crystal, case, functional, remark, result
N₂H₄* → NH₂NH* + H* on Ru(10-15) already carrying 5.9 × 10¹⁴ C₂H₅/cm², 1.35 nm² surface supercell, rev-vdW-DF2, "this method missed its lab check on clean surfaces' barriers; the layer has a lower arrangement that the search missed; the barrier may be too high, as the path starts above the reactants' lowest state; the search may have missed a lower arrangement of the layer; any barrier to entering the layer is left out", ETS relative to the gas-phase reactant -0.21 eV
the reaction (CH3)2NNH2* → CH3N(CH2)NH2* + H* on Mo(110) precovered with 4.5 N(CH3)2 per nm², 1.12 nm² cell, optB88-vdW//rev-vdW-DF2, "the same calculation in rev-vdW-DF2 missed its lab check on clean surfaces' barriers; the barrier may be too high, as the path starts above the reactants' lowest state; the layer rearranges into a higher form than its reference, and a lower one may exist", "ETS relative to the gas-phase reactant 0.37 eV; transition-state destabilization relative to the clean surface, both energies referenced to the gas (positive = less stable) 1.59 eV"
(CH₃)₃CNH₂* → CH₃C(CH₂)(CH₃)NH₂* + H* on Ir(111) already carrying 2.9 × 10¹⁴ PF₃/cm², 1.03 nm² surface supercell, RPBE//rev-vdW-DF2, any barrier to entering the layer is left out, ETS relative to the gas-phase reactant 0.84 eV